Relaxed structures from a DFT study of gaseous VEt3(OH); name: triethyl(hydroxo)vanadium

They can include metastable forms and fragments. An ion may have rearranged or come apart. Learned potentials proposed many of the starting structures.

The neutral form of VEt3(OH) (6 C, 16 H, 1 O and 1 V atoms, doublet), relaxed in ωB97X-D3(BJ):
24
pbc="F F F"
V -0.607 -0.286 -0.374
C -1.572 -1.377 2.246
C -1.441 -0.087 1.438
H -2.158 -1.235 3.171
H -2.073 -2.168 1.662
H -0.583 -1.764 2.544
H -2.434 0.331 1.171
H -0.894 0.701 1.988
C 0.54 1.587 -2.424
C -0.392 1.527 -1.214
H 0.688 2.617 -2.792
H 0.138 0.998 -3.265
H 1.54 1.184 -2.188
H -1.387 1.948 -1.443
H 0.016 2.105 -0.359
C 2.153 0.043 0.821
C 1.251 -0.925 0.054
H 1.746 0.258 1.823
H 3.172 -0.356 0.964
H 2.252 1.007 0.296
H 1.161 -1.899 0.571
H 1.658 -1.14 -0.956
O -1.564 -1.27 -1.506
H -1.211 -1.799 -2.23

The cation of VEt3(OH) (6 C, 16 H, 1 O and 1 V atoms, charge +1, singlet), relaxed in ωB97X-D3(BJ):
24
pbc="F F F"
V -0.43 -0.239 -0.334
C -1.197 -1.261 2.274
C -1.551 -0.159 1.28
H -1.858 -1.195 3.153
H -1.339 -2.261 1.836
H -0.164 -1.185 2.645
H -2.594 -0.217 0.929
H -1.362 0.862 1.667
C 0.783 1.558 -2.268
C -0.426 1.449 -1.343
H 0.74 2.508 -2.824
H 0.796 0.747 -3.013
H 1.739 1.549 -1.723
H -1.385 1.485 -1.884
H -0.439 2.215 -0.542
C 1.711 0.14 0.825
C 1.326 -1.033 -0.063
H 0.896 0.911 0.924
H 1.913 -0.157 1.863
H 2.56 0.715 0.431
H 1.253 -2.009 0.438
H 1.877 -1.115 -1.011
O -1.249 -1.31 -1.341
H -1.599 -1.998 -1.919

The anion of VEt3(OH) (6 C, 16 H, 1 O and 1 V atoms, charge -1, triplet), relaxed in ωB97X-D3(BJ):
24
pbc="F F F"
V -0.669 -0.249 -0.446
C -1.53 -1.324 2.299
C -1.565 -0.043 1.455
H -1.99 -1.227 3.305
H -2.056 -2.151 1.787
H -0.491 -1.667 2.456
H -2.612 0.311 1.345
H -1.026 0.772 1.985
C 0.561 1.705 -2.468
C -0.376 1.682 -1.253
H 0.735 2.715 -2.897
H 0.167 1.075 -3.287
H 1.555 1.294 -2.21
H -1.354 2.136 -1.519
H 0.041 2.318 -0.443
C 2.08 -0.086 0.851
C 1.272 -1.004 -0.077
H 1.572 0.042 1.824
H 3.109 -0.444 1.072
H 2.182 0.926 0.419
H 1.204 -2.019 0.371
H 1.816 -1.132 -1.039
O -1.575 -1.455 -1.584
H -1.048 -2.174 -1.947

The neutral form of VEt2(OH) (4 C, 11 H, 1 O and 1 V atoms, triplet), relaxed in ωB97X-D3(BJ):
17
pbc="F F F"
V 0.412 -0.372 0.975
C 1.084 0.088 -1.806
C 1.555 0.611 -0.438
H 1.133 -1.015 -1.87
H 0.039 0.372 -2.019
H 1.692 0.476 -2.642
H 1.471 1.713 -0.399
H 2.623 0.369 -0.283
C -1.788 0.346 0.35
C -1.386 -1.121 0.401
H -2.514 0.638 1.123
H -2.148 0.695 -0.63
H -0.906 1.052 0.533
H -1.405 -1.619 -0.58
H -1.95 -1.712 1.136
O 1.026 -0.489 2.653
H 1.062 -0.031 3.494

The cation of VEt2(OH) (4 C, 11 H, 1 O and 1 V atoms, charge +1, doublet), relaxed in ωB97X-D3(BJ):
17
pbc="F F F"
V 0.479 -0.144 0.398
C -1.771 0.049 1.086
C -1.085 -1.26 0.795
H -1.083 0.956 0.9
H -2.044 0.188 2.141
H -2.624 0.281 0.434
H -1.408 -1.781 -0.119
H -0.965 -1.947 1.641
C 0.738 1.22 -1.511
C 1.121 -0.235 -1.454
H 1.588 1.904 -1.629
H 0.274 1.591 -0.523
H -0.055 1.462 -2.233
H 0.49 -0.925 -2.035
H 2.189 -0.463 -1.562
O 1.737 -0.46 1.494
H 2.418 -0.435 2.177

The anion of VEt2(OH) (4 C, 11 H, 1 O and 1 V atoms, charge -1, quartet), relaxed in ωB97X-D3(BJ):
17
pbc="F F F"
V 0.621 -1.245 -0.465
C -0.253 1.523 -1.638
C 0.96 0.581 -1.567
H -1.105 1.041 -2.152
H -0.615 1.789 -0.628
H -0.068 2.484 -2.169
H 1.315 0.365 -2.599
H 1.807 1.113 -1.077
C -0.625 -0.051 2.16
C 0.582 -0.861 1.66
H -0.694 0.924 1.642
H -1.576 -0.576 1.953
H -0.62 0.171 3.25
H 0.647 -1.814 2.232
H 1.517 -0.312 1.912
O -0.471 -2.617 -1.216
H -1.424 -2.514 -1.298

The neutral form of VEt3 (6 C, 15 H and 1 V atoms, triplet), relaxed in ωB97X-D3(BJ):
22
pbc="F F F"
V -0.298 -0.286 0.027
C 1.795 -1.463 -0.143
C 0.79 -1.707 0.98
H 1.993 -2.342 -0.773
H 2.753 -1.037 0.188
H 1.43 -0.694 -0.905
H 1.173 -1.45 1.979
H 0.384 -2.73 0.989
C 1.621 2.117 0.221
C 0.152 1.7 0.35
H 1.782 3.199 0.375
H 2.254 1.595 0.96
H 2.027 1.874 -0.777
H -0.47 2.228 -0.404
H -0.253 2.009 1.334
C -2.705 -0.215 -0.136
C -1.805 -0.705 -1.268
H -3.438 -0.952 0.223
H -3.227 0.728 -0.356
H -2.125 0.035 0.815
H -1.903 -0.126 -2.197
H -1.931 -1.778 -1.485

The cation of VEt3 (6 C, 15 H and 1 V atoms, charge +1, doublet), relaxed in ωB97X-D3(BJ):
22
pbc="F F F"
V 0.062 -0.017 0.067
C 0.167 -1.803 1.608
C 1.25 -1.507 0.605
H 0.485 -1.715 2.656
H -0.356 -2.756 1.445
H -0.697 -1.047 1.566
H 1.362 -2.252 -0.198
H 2.218 -1.207 1.03
C 1.63 1.402 -0.911
C 0.645 1.861 0.136
H 1.464 1.832 -1.907
H 2.686 1.498 -0.623
H 1.562 0.267 -1.105
H -0.051 2.658 -0.157
H 1.087 2.06 1.127
C -2.246 0.283 -0.288
C -1.284 -0.161 -1.36
H -2.979 -0.475 0.019
H -2.75 1.236 -0.497
H -1.7 0.541 0.696
H -1.173 0.512 -2.221
H -1.382 -1.209 -1.686

The anion of VEt3 (6 C, 15 H and 1 V atoms, charge -1, quartet), relaxed in ωB97X-D3(BJ):
22
pbc="F F F"
V 0.747 0.64 -0.928
C 1.58 -0.678 1.766
C 2.151 0.201 0.643
H 0.688 -0.214 2.226
H 1.247 -1.657 1.374
H 2.288 -0.895 2.596
H 3.052 -0.293 0.213
H 2.525 1.157 1.074
C -1.02 -1.911 -1.174
C 0.004 -1.089 -1.972
H -1.394 -2.822 -1.693
H -1.91 -1.305 -0.925
H -0.601 -2.25 -0.209
H 0.863 -1.739 -2.253
H -0.45 -0.777 -2.939
C -1.655 1.652 0.772
C -0.763 2.081 -0.403
H -2.155 0.688 0.567
H -2.458 2.375 1.037
H -1.057 1.497 1.689
H -0.286 3.058 -0.164
H -1.397 2.28 -1.297
